Computed values

Within r2SCAN meta-GGA, an O vacancy with added NH near the interface of Si4O5N2 on Si(001) (0.3 angstroms inside the Si4O5N2 (amorphous) from interface 1) (remark: one site in one model; not checked against measurements) is found to have a passivation reaction energy (negative if exothermic) exchanging atoms with N2 molecules and H2 molecules (Fermi level at mid-gap of Si) of -2.19 eV and a passivation reaction energy (negative if exothermic) from NH3, releasing H2 (Fermi level at mid-gap of Si) of -1.20 eV.
Within HSE06 hybrid DFT, an O vacancy with added NH near the interface of amorphous HfO2 on amorphous In2O3 (5.4 Å into the amorphous HfO2 from interface 1) (remark: one site in one model; a nearby site is lower; a lower state of another sort isn't counted; a lower structure may be missing; the passivant doesn't stay bonded at the defect; includes a wider rearrangement of the stack; not checked against measurements) is found to have a passivation reaction energy, atom exchange with N2 and H2 molecules, negative for an exothermic reaction, with the Fermi level at mid-gap of amorphous In2O3 of -0.11 eV and an E_pass for NH3 passivation with H2 evolution, negative if exothermic, EF = midgap of amorphous In2O3 of 1.00 eV.
Within r2SCAN meta-GGA, a Si dangling bond (backed by three O) with added NH2 near the interface of SiO2 on Si(001) (3.1 Å into the amorphous SiO2 from interface 1) (remark: one site in one model; the site was built around H, so may be tight; a lower structure may be missing; not checked against measurements) is found to have a passivation reaction energy (negative if exothermic) exchanging atoms with N2 molecules and H2 molecules (Fermi level at mid-gap of Si) of -3.77 eV and a reaction energy ΔE of defect + NH3 → passivated defect + 1/2 H2 (Fermi level at Si midgap, negative when exothermic) of -2.78 eV.
a vacant O site with NH introduced, near the interface of amorphous Al2O3 on amorphous InGaZnO4 (6.4 angstroms inside the InGaZnO4 (amorphous) from interface 1) was studied in HSE06 hybrid DFT (remark: one site in one model; the defect moves or rebonds away from this site; a lower structure may be missing; the passivant doesn't stay bonded at the defect; includes a wider rearrangement of the stack; not checked against measurements), where its passivation reaction energy, atom exchange with N2 and H2 molecules, negative for an exothermic reaction, with the Fermi level at mid-gap of amorphous InGaZnO4 equals 0.60 eV and its E_pass for NH3 passivation with H2 evolution, negative if exothermic, EF = midgap of amorphous InGaZnO4 equals 1.71 eV.
Within r2SCAN meta-GGA, a Si dangling bond (backed by three Si) with added NH2 near the interface of HfO2 on Si(001) (0.6 Å into the silicon from its upper (001) interface with HfO2 (interface 1)) (remark: one site in one model; the site was built around H, so may be tight; a lower structure may be missing; the passivant also bonds to other atoms; not checked against measurements) is found to have a passivation reaction energy (negative if exothermic) exchanging atoms with N2 molecules and H2 molecules (Fermi level at mid-gap of Si) of -1.75 eV and a reaction energy ΔE of defect + NH3 → passivated defect + 1/2 H2 (Fermi level at Si midgap, negative when exothermic) of -0.76 eV.
the oxygen vacancy after NH addition in the near-interface region of an all-amorphous SiO2-on-InGaZnO4 stack (model #2) (0.4 angstroms inside the SiO2 (amorphous) from interface 1) was studied in HISS (remark: one site in one model; includes a wider rearrangement of the stack; not checked against measurements), where its passivation reaction energy, atom exchange with N2 and H2 molecules, negative for an exothermic reaction, with the Fermi level at mid-gap of amorphous InGaZnO4 equals -1.04 eV and its E_pass for NH3 passivation with H2 evolution, negative if exothermic, EF = midgap of amorphous InGaZnO4 equals 0.19 eV.
Within r2SCAN meta-GGA, a vacant O site with NH introduced, near the interface of amorphous Al2O3 on amorphous InGa3Zn2O8 (0.7 angstroms inside the Al2O3 (amorphous) from interface 1) (remark: one site in one model; a lower structure may be missing; includes a wider rearrangement of the stack; not checked against measurements) is found to have a passivation reaction energy, atom exchange with N2 and H2 molecules, negative for an exothermic reaction, with the Fermi level at mid-gap of amorphous InGa3Zn2O8 of 0.65 eV and an E_pass for NH3 passivation with H2 evolution, negative if exothermic, EF = midgap of amorphous InGa3Zn2O8 of 1.64 eV.